With r²SCAN+U, we obtain for Y2NiGeO6 (No. 14) an elastic constant C11 of 304 GPa, an elastic constant C12 of 145 GPa, an elastic constant C13 of 128 GPa, an elastic constant C22 of 306 GPa, an elastic constant C23 of 144 GPa and an elastic constant C33 of 298 GPa. With DFT (r2SCAN), we obtain for YCoRu (Imma) an elastic constant C44 of 63.3 GPa, an elastic constant C55 of 43.1 GPa and an elastic constant C66 of 27.5 GPa. With r²SCAN+rVV10, we obtain for C3H3CuN2 (No. 14) an elastic constant C46 of -5.5 GPa. Calculations on Sr2Ca2Ni3C5 (C2/m) with DFT (r2SCAN) yield an elastic constant C46 of -2.2 GPa.